{"compound": "VPd3", "system": "(111)-cut slab, about 11 Å thick, with Ni for the outermost Pd", "method": "DFT (PBEsol)", "average distance from each atom to its closest neighbor [Å]": 2.498, "vertical height h between the lowest and highest atoms [Å]": 8.487, "distance from a substituent to the closest unsubstituted atom of the slab [Å]": 2.318}
{"compound": "Nb", "space_group": "Cccm", "system": "(001) surface, 14.4 Å film", "method": "DFT (r2SCAN)", "average distance from each atom to its closest neighbor [Å]": 2.750, "slab thickness between the outermost nuclei [Å]": 11.79, "shortest nearest-neighbor distance [Å]": 2.714}
{"compound": "PtPd3Ni4", "space_group": "#139", "system": "(100) facet, 9.4 Å film", "method": "DFT (r2SCAN)", "average distance from each atom to its closest neighbor [Å]": 2.555, "slab thickness between the outermost nuclei [Å]": 7.776, "shortest nearest-neighbor distance [Å]": 2.494}
{"compound": "NbPd", "space_group": "#12", "system": "(100) facet, 9.1 Å film", "method": "DFT (r2SCAN)", "average distance from each atom to its closest neighbor [Å]": 2.682, "slab thickness between the outermost nuclei [Å]": 6.733, "shortest nearest-neighbor distance [Å]": 2.676}
{"compound": "Mg4ScSe5", "space_group": "#139", "system": "(100) facet, 5.8 Å film", "method": "DFT (r2SCAN)", "average distance from each atom to its closest neighbor [Å]": 2.661, "slab thickness between the outermost nuclei [Å]": 3.928, "shortest nearest-neighbor distance [Å]": 2.588}
{"compound": "LaIrPdGa2", "space_group": "#129", "system": "(100) facet, 4.3 Å film", "method": "DFT (r2SCAN)", "average distance from each atom to its closest neighbor [Å]": 2.583, "slab thickness between the outermost nuclei [Å]": 3.048, "shortest nearest-neighbor distance [Å]": 2.491}
{"compound": "Re2SSeTe2", "space_group": "P-1", "system": "sheet, 2 layers", "method": "r²SCAN+D3(BJ)", "average distance from each atom to its closest neighbor [Å]": 2.480, "vertical height h between the lowest and highest atoms [Å]": 9.986, "average interlayer spacing [Å]": 6.542}
{"compound": "Hf4C2AsS", "space_group": "#187", "system": "(11-20) facet, 5.0 Å film", "method": "DFT (r2SCAN)", "average distance from each atom to its closest neighbor [Å]": 2.313, "slab thickness between the outermost nuclei [Å]": 4.128, "shortest nearest-neighbor distance [Å]": 2.172}
{"compound": "Au2AgIn", "space_group": "#119", "system": "(100) facet, 8.2 Å film", "method": "DFT (r2SCAN)", "average distance from each atom to its closest neighbor [Å]": 2.826, "slab thickness between the outermost nuclei [Å]": 6.600, "shortest nearest-neighbor distance [Å]": 2.795}
{"compound": "zircon-type LuCrO4", "system": "(110) facet, 9.9 Å film", "method": "DFT (r2SCAN)", "average distance from each atom to its closest neighbor [Å]": 1.774, "slab thickness between the outermost nuclei [Å]": 9.418, "shortest nearest-neighbor distance [Å]": 1.653}
{"compound": "ordered Mg0.25Zn0.75Te", "space_group": "#156", "system": "(11-20) facet, 6.5 Å film", "method": "hybrid DFT (HSE06)", "average distance from each atom to its closest neighbor [Å]": 2.626, "slab thickness between the outermost nuclei [Å]": 4.923, "shortest nearest-neighbor distance [Å]": 2.581}
{"compound": "PtPdNi2", "space_group": "#160", "system": "(11-20) facet, 5.3 Å film", "method": "DFT (r2SCAN)", "average distance from each atom to its closest neighbor [Å]": 2.488, "slab thickness between the outermost nuclei [Å]": 4.143, "shortest nearest-neighbor distance [Å]": 2.384}
{"compound": "HfRhGe", "space_group": "#189", "system": "(10-10) facet, 5.7 Å film", "method": "DFT (r2SCAN)", "average distance from each atom to its closest neighbor [Å]": 2.619, "slab thickness between the outermost nuclei [Å]": 4.383, "shortest nearest-neighbor distance [Å]": 2.494}
{"compound": "Na4InBr5", "space_group": "#87", "system": "(110) facet, 13.5 Å film", "method": "hybrid DFT (HSE06)", "average distance from each atom to its closest neighbor [Å]": 2.892, "slab thickness between the outermost nuclei [Å]": 12.82, "shortest nearest-neighbor distance [Å]": 2.788}
{"compound": "HfZr2", "space_group": "#191", "system": "(11-20) facet, 9.9 Å film", "method": "DFT (r2SCAN)", "average distance from each atom to its closest neighbor [Å]": 2.952, "slab thickness between the outermost nuclei [Å]": 7.484, "shortest nearest-neighbor distance [Å]": 2.868}
{"compound": "Co3Al4", "space_group": "R3m", "system": "(11-20) surface, 4.1 Å film", "method": "DFT (PBEsol)", "average distance from each atom to its closest neighbor [Å]": 2.411, "slab thickness between the outermost nuclei [Å]": 3.024, "shortest nearest-neighbor distance [Å]": 2.179}